First-principles data

| Compound | Symmetry | Case | Theory | Result |
|---|---|---|---|---|
| ZrW₃C₂ | P6₃/mmc, No. 194 | - | GGA-PBEsol | mean density of states in a window of roughly ±0.4 eV centred on EF 0.702 states/eV per atom |
| W₅Ge₃Si₇ | Fmm2, No. 42 | uniaxial strain ε = +1% along [100] | GGA-PBE | mean atomic volume 14 Å³/atom |
| VNb₂TaO₈ | P2/m, No. 10 | uniaxial strain ε = -2% along [100] | GGA-PBE | mean atomic volume 12 Å³/atom |
| In₂GeSiO₇ | Cm, No. 8 | ε_biax = +1.2% in the (001) plane | GGA-PBEsol | conduction-band effective mass 0.29 m0 |
| SnCP2H5I3 | Amm2 | - | LAK | computed Eg 1.5 eV |
| Al₄TeSe₂S | P3, No. 143 | ε_biax = +2% in the (0001) plane | PBE+D3(BJ) | hole eff. mass (directional harmonic avg.) 0.434 m0; elastic strain energy 6.458 meV per atom; average in-plane stress (tensile positive) 2.022 GPa |
| W₂MoO₉ | Cmmm, No. 65 | ε_biax = -1% in the (010) plane | PET-MAD-S 1.6 (machine-learned potential) | elastic strain energy 4.426 meV per atom; average in-plane stress (tensile positive) -4.798 GPa |
| In2BAs3 | Imm2 | - | GGA-PBEsol | mean density of states in a window of roughly ±0.2 eV centred on EF 0.032 states/eV per atom |